Crystal & Symmetry & System & Theory & Metastable (-1/-2) defect level above the top of the valence band [eV] & Metastable (-1/-2) defect level below the bottom of the conduction band [eV] \\
\hline
monoclinic HfO2 & P21/c & Al on Hf's site next to In on Hf's site & HSE06 & 1.26 & 4.43 \\